First-principles data

alpha-quartz beryllium fluoride by DFT (PBEsol) -> Voigt–Reuss–Hill shear modulus 21.74 GPa, VRH Young's modulus 44.41 GPa, c11 42.10 GPa, c12 1.63 GPa, c13 1.33 GPa